{"formula": "hexagonal scandium tin silicide Sc₆Sn₂Si(101̄0) slab", "sg": "P6̄2m, hexagonal", "case": "t_film = 19.9 Å", "xc": "PBEsol", "D(E) averaged from about 0.2 eV below to about 0.2 eV above E_F [states/eV per atom]": 1.552}